Computed values

## (0 0 1) Fe surface (Fm-3m), 3.4 Å slab
vdW-DF-C09 results
remark: doubtful: it includes the strain energy of another functional's geometry
surface formation energy: 3.3 J m-2
lab value: Fe (Im-3m): mean surface energy 1.95 J/m²

## TiNb2Ru3 (P-3m1), (10-10) surface, 11.4 Å film
r²SCAN results
surface formation energy: 2.4 J m-2